Calculated properties

PW6B95-D3(BJ)//ωB97X-D3(BJ) run on the gas-phase reaction HfCpCl3 + Si(OH)(NH2)3 → Hf(OSi(NH2)3)CpCl2 + HCl, second reactant: a molecular model of a silanol on nitride; surface modeled: silicon nitride (remark: not checked against measurements) finished: molar reaction enthalpy ΔrH at T = 298 K = -5.8 kJ/mol
rev-vdW-DF2 run on the reaction cyclo[CH2CH2CH2CH2CH2CH2CH2CH]* → cyclo[CH2CH2CH2CH2CH2CH2CHCH]* + H* on Ru(0001) finished: length of the breaking C-H bond in the transition state = 1.39 Å, magnitude of the imaginary vibrational wavenumber at the saddle point, slab kept rigid = 481 cm-1, Q_ads^TS (Bader, net) = -0.13 e, ZPVE correction to the forward barrier height = -0.06 eV
DFT (r2SCAN) run on a-In–Ga–Zn–O with cation ratio In:Ga:Zn = 3:1:2, O atom (bonded to 1 In and 2 Ga; 2.07 Å from the defect) at interstitial H (charge +1; as a hydroxyl; nearest metals In at 2.6 Å, In at 2.7 Å, Ga at 2.9 Å, In at 3.0 Å and Ga at 3.1 Å) (remark: such values missed their lab check; a learned potential made the glass) finished: C_Q(¹⁷O) = 4.35 MHz, electric-field-gradient (EFG) asymmetry η = 0.20
G₀W₀@r2SCAN + r2SCAN+rVV10 relaxation energies run on ZB InP, As interstitial (As_i) (remark: a lower state may be missing; a charge may not be stable; the guest may have taken a host atom's site; not converged with the cell's size; not checked against measurements) finished: trap level Et − Ev (+1/+2) = 0.24 eV